DFT results

r2SCAN+rVV10 predicts that a free-standing (001) film of 3 cation layers cut from tetragonal (P42/nmc) HfO2 (indexed on a 3.6 × 3.6 × 5.2 Å cell, bare, held to its symmetry) (remark: this method missed its lab check; keeps its phase only while its symmetry is held) has a deviation of the cation interplanar spacing d_1,2 from its bulk value (planes indexed from the surface, averaged over the two film surfaces) of 2.2 %. r2SCAN+rVV10 gives a freestanding (100)-oriented tetragonal Hf0.5Zr0.5O2 (P42/nmc) thin film with a thickness of 8 cation layers (indexed on a 3.6 × 3.6 × 5.2 Å cell, Hf and Zr in alternate planes, with 2 H2O taken up on each face per 37 Å² cell) (remark: not checked against measurements) a deviation of the cation interplanar spacing d_1,2 from its bulk value (planes indexed from the surface, averaged over the two film surfaces) of -17.2 %, a deviation of the cation interplanar spacing d_2,3 from its bulk value (planes indexed from the surface, averaged over the two film surfaces) of 12.2 %, a deviation of the cation interplanar spacing d_3,4 from its bulk value (planes indexed from the surface, averaged over the two film surfaces) of -6.4 % and a deviation of the cation interplanar spacing d_4,5 from its bulk value (planes indexed from the surface, averaged over the two film surfaces) of 5.7 %. r2SCAN+rVV10 predicts that a free-standing (010) slab of monoclinic (P21/c) ZrO2 with 3 cation layers (bare) (remark: this method missed its lab check; it may have no barrier to the lower form; only metastable) has a deviation of the cation interplanar spacing d_1,2 from its bulk value (planes indexed from the surface, averaged over the two film surfaces) of 0.1 %.